{"compound": "the reaction NH3* → NH2* + H* on Ru(0001) precovered with 0.6 cymene per nm²", "system": "1.59 nm² cell, cymene: p-cymene", "method": "RPBE//rev-vdW-DF2", "remark": "any barrier to entering the layer is left out", "transition-state energy relative to the gas-phase reactant [eV]": 0.82}
{"compound": "reaction Mo((CH3)3CN)2(N(CH3)2)2* → Mo(CH3C(CH2)(CH3)N)((CH3)3CN)(N(CH3)2)2* + H* on Mo(110) precovered with 4.6 O per nm²", "system": "supercell area of 1.75 nm²", "method": "RPBE//rev-vdW-DF2", "transition-state energy relative to the gas-phase reactant [eV]": 1.73, "coverage-induced shift of the transition-state energy from its clean-surface value, both relative to the gas phase [eV]": 1.22}
{"compound": "the reaction Rh(acac)3* → Rh(CH3C(O)CHC(CH2)O)(acac)2* + H* on Rh(111) precovered with 3.8 CO per nm²", "system": "1.57 nm² cell, acac: acetylacetonate", "method": "RPBE//rev-vdW-DF2", "remark": "the barrier may be too high, as the path starts above the reactants' lowest state; any barrier to entering the layer is left out", "transition-state energy relative to the gas-phase reactant [eV]": 1.80}